* BiCaSrKO5 in Imm2: HSE (remark: doubtful: the cell and its end members may not have kept one structure) ΔE_mix vs. Immm KSr2BiO5 and Immm KCa2BiO5 8.521 meV per atom